Calculated properties

With r2SCAN + T-matrix and Boltzmann transport, we obtain for a Bi-for-In substitution in bixbyite indium oxide in Ia$\bar{3}$ (In(C2) site, q = +2, without phonon-carrier scattering, n$_{def}$ = 1e20 cm⁻³) (remark: this method missed its lab check on dopants that give free carriers; the defect's scattering is probably a little low) a mean phonon-defect scattering rate from the force-constant change alone (0.5 THz) of 0.0083 ns⁻¹, a mean phonon-defect scattering rate from the force-constant change alone (1 THz) of 0.13 ns⁻¹, a mean phonon-defect scattering rate from the force-constant change alone (1.5 THz) of 0.71 ns⁻¹, a mean phonon-defect scattering rate from the force-constant change alone (2 THz) of 2.5 ns⁻¹, a mean phonon-defect scattering rate from the force-constant change alone (3 THz) of 19 ns⁻¹ and a mean phonon-defect scattering rate from the force-constant change alone (4 THz) of 29 ns⁻¹.